{"formula": "TaRu2", "sg": "I41/amd", "case": "(001) surface, 12.0 Å film", "xc": "DFT (r2SCAN)", "E_surf [J/m^2]": 2.9}
{"formula": "CuAuK4As2", "sg": "No. 12", "xc": "vdW-DF-C09", "average electron effective mass [m₀]": 0.36}
{"formula": "Ni2Sc3Mg", "sg": "No. 123", "case": "(110)-oriented surface, 4.4-Å-thick slab", "xc": "DFT (r2SCAN)", "average distance from each atom to its closest neighbor [Å]": 2.531, "vertical distance between the film's topmost and bottommost nuclei [Å]": 2.308, "separation of the closest pair of atoms [Å]": 2.423}
{"formula": "AlGa2In2As5", "sg": "No. 119", "case": "Zn_In, substitution level 1/6", "xc": "DFT (r2SCAN)", "ΔE_sub [eV]": 0.7}
{"formula": "Zr2TiCr2N5", "sg": "No. 160", "case": "neutral V_Zr (site 1 of 2), calculated in a cell of 40 atoms", "xc": "PBEsol+DMFT", "remark": "not the ground state", "highest long-lived on-site d-electron moment in the paramagnetic (PM) phase [μ_B]": 2.328, "highest instantaneous on-site magnetic moment of the d electrons [μ_B]": 2.706}
{"formula": "AuVHf2C", "sg": "No. 123", "case": "neutral Au_V, calculated in a cell of 30 atoms", "xc": "DFT (PBEsol)", "remark": "doubtful", "DOS within ~0.4 eV of EF [states/eV per atom]": 0.645, "spin polarization near the Fermi level [%]": 0.29, "net μ_spin per cell [μ_B]": 1.472, "highest spin magnetic moment among all atomic sites [μ_B]": 0.848}
{"formula": "SnAg8", "sg": "No. 139", "xc": "r²SCAN+SOC", "remark": "doubtful", "DOS within ~0.2 eV of EF [states/eV per atom]": 0.221}
{"formula": "TiRh6Au2", "sg": "Immm", "xc": "DFT (r2SCAN)", "ΔEf [eV atom⁻¹]": -0.2}